Calculated properties

[r2SCAN+rVV10] α-cristobalite SiO2(101) with a single-silanol density of 4.9 nm⁻², band of the bend of OH bonded to Hf and Si (one mode per cell) at the reacting site before the step O-HfCl3* + MeOH → O-HfCl2(OMe)* + HCl (earlier: HfCl4 binds at O-H and loses Cl as HCl), 1.6 nm² cell (remark: such values missed their lab check in r2SCAN+rVV10): ω_harm = 1131 cm^-1, harmonic frequency of the deuterated isotopologue (D replacing H) = 869 cm^-1